DFT results

r2SCAN run on Hf3Mo9N16 (space group P2/m), dilute O solute finished: solution energy of O on the N site at saturation = 1.00 eV, ΔV per O-for-N substitution = 1.6 Å^3